DFT results

According to PBEsol at r²SCAN's lattice, the F-B pair (F_C–B_C) in 4H-carborundum (4H polytype, charge state +2, point group Cs) has a ⟨d(B–Si)⟩ over 3 Si neighbors of the defect B of 1.891 Å and a d(F–Si) at the defect of 1.899 Å.